DFT results

With r2SCAN+rVV10, we obtain for an O atom (in Cl2HMoO2; bonded to Mo, and to 2 Si of the surface) of reacted MoO2Cl2 (split into Cl2MoO (on H and Si) and O (on Si)) on fully H-covered Si(111) (one terminal H per top Si) (adsorption density 0.87 nm⁻²) (remark: other products may be lower) an oxygen–molybdenum bond length of 2.23 Å, a minimum adsorbate–substrate bond length d(O–Si) of 1.68 Å, a length of the longest bond from oxygen to surface silicon of 1.72 Å and a height along the surface normal, measured from the adsorbate-free slab's topmost heavy atom of 0.4 Å.
Calculations on the aqueous cleavage of the Si-Br bond of SiH3-Br by HF2⁻ (3 further explicit waters, etchant at 1 mol/L, an alternative to the lowest path found, associative path) with ωB97M-V/SMD//B3LYP-D4 (remark: this method missed its lab check; rough, as a constrained structure stands in for a saddle) yield a largest free energy barrier at 25 °C measured from the reactants or any preceding minimum of 32.0 kJ/mol.
With detailed balance with unit sticking on rev-vdW-DF2, we obtain for CH3CH2CH2CH3 adsorbed on Si-terminated C54-TiSi2(111) (remark: this method missed its lab check on binding energies) a log₁₀ of the desorption rate coefficient in s⁻¹ at 200 °C of 11.9, a log₁₀ of the desorption rate coefficient in s⁻¹ at 300 °C of 12.4 and a log₁₀ of the desorption rate coefficient in s⁻¹ at 400 °C of 12.7.
Calculations on the reaction [C4H9S]* + Ru(PhEt)(Et-chd) → [C4H9S]Ru(PhEt)* + Et-chd (Ru(PhEt)(Et-chd) = (1-ethyl-1,4-cyclohexadiene)(ethylbenzene)ruthenium) at a full inhibitor layer of butanethiol (bound by BuSH → C4H9S* + ½ H2; 5.7 per nm²) on clean Ru(0001) surface (cell footprint 1.57 nm², gas pressure set to 10 Pa) with transition-state theory on r2SCAN+rVV10 (remark: not checked against measurements; from a constrained structure, not a true saddle; its electronic state is in doubt; with estimated vibrations) yield an Arrhenius activation energy at 250 °C, relative to the adsorbed state of 6.93 eV, a log10 of the attempt frequency for reaction from the adsorbed state in s⁻¹ at 250 °C of 15.0, a log10 of the rate constant from the adsorbed state in s⁻¹ at 250 °C of -51.7 and a log10 of the reaction probability at 250 °C of -66.4.
With r2SCAN+rVV10, we obtain for the reaction Hf* + 4 F* + 2 Al(CH3)3(g) → Hf vacancy + HfF2(CH3)2(g) + 2 AlF(CH3)2(g) at a top Hf atom (originally bonded to 6 F) on (100) facet of HfF<sub>4</sub> (1.52 nm^2 surface supercell) (remark: this method missed its lab check on which materials etch) an overall ΔE per removed atom of 4.01 eV.
Calculations on a pseudomorphic Cu bilayer on the Rh(111) surface with r2SCAN+rVV10 (remark: the slab's magnetism may be an artefact; the added element's arrangement is assumed) yield a workfunction of 4.60 eV.
With r2SCAN+rVV10, we obtain for rutile TiO2 with 2 Al for Ti and 1 O vacancy in 8 formula units (lowest arrangement found, (101) film at -1% biaxial strain, space group P1) (remark: not checked against measurements) a ⟨Al–X⟩ bond length of 1.866 Å, a shortest Al bond length of 1.781 Å, an ECoN(Al) of 5.4, a greatest distance of any Al atom from its ideal site of 0.29 Å, a ⟨Ti–X⟩ bond length of 1.922 Å and a shortest Ti bond length of 1.749 Å.
Calculations on hydrogen interstitial close to the amorphous Al<sub>2</sub>O<sub>3</sub>/amorphous InGaZnO<sub>4</sub> interface (z = 2.1 Å into a-InGaZnO<sub>4</sub> (z = 0 at interface 1), nearest bonded atoms 1 O at q = +1 and 1 Zn at q = -1) with TASK (remark: one site in one model; shallow levels aren't counted) yield a stable defect charge from VBM to CBM of amorphous InGaZnO<sub>4</sub> of 1 e.
Calculations on Mo-site Hf paired with a neighbouring Te vacancy in free-standing ML 2H-MoTe<sub>2</sub> with hybrid DFT (HSE06) (remark: a lower bound, as the guest's own compounds aren't counted; not checked against measurements) yield a zero-charge defect formation energy, molybdenum-rich growth conditions, bulk hcp Hf as reference phase of 1.05 eV and a zero-charge defect formation energy, tellurium-rich growth conditions, bulk hcp Hf as reference phase of 0.55 eV.
Calculations on SiH<sub>2</sub>Cl<sub>2</sub>(ads) → SiH<sub>2</sub>Cl(ads) + Cl(ads) on CoSi(100) with mixed Co/Si termination with harmonic transition-state theory on rev-vdW-DF2 (remark: this method missed its lab check on barriers; it probably has a faster way to split) yield a decadic logarithm of the forward rate coefficient in s⁻¹ at 200 °C of 8.5, a decadic logarithm of the forward rate coefficient in s⁻¹ at 300 °C of 9.3, a decadic logarithm of the forward rate coefficient in s⁻¹ at 400 °C of 9.9, a common logarithm of the rate constant of the back reaction in s⁻¹ per site, at 300 °C and unit coverages of 7.6 and a log10 of the reaction probability per gas-surface collision at 300 °C of 0.0.
Calculations on CaPd5 (P6/mmm) with DFT (PBEsol) (remark: not checked against measurements) yield a S<sub>F</sub>, summed over both spins of 33.2 Å⁻², an average Fermi velocity of 4.76 ×10⁵ m/s and a N(E<sub>F</sub>) of 0.868 states/(eV atom).
Calculations on Bi segregated to a substitutional site at the Σ5 (210)[001] STGB in fcc Cu (0.14 nm² of GB area per Bi atom, stretched perpendicular to the GB plane at 0 K, in-plane lattice parameters fixed, bicrystal of 30 sites, 3.6 Å minimum width, GBs 12 Å apart, strain measured from the undoped bicrystal length, tension taken as positive) with RPBE yield a normal stress at 0% elongation of -11.8 GPa, a normal stress at 3% elongation of -6.2 GPa, a normal stress at 6% elongation of -1.6 GPa, a normal stress at 9% elongation of 1.8 GPa, a normal stress at 12% elongation of 4.3 GPa and a normal stress at 15% elongation of 6.2 GPa.